DFT results

MACE-MPA-0+D3(BJ) (machine-learned potential) gives monoclinic Be₂Cl₃I [Cm] (remark: without LO-TO splitting) an ω_max(Γ) of 668 1/cm.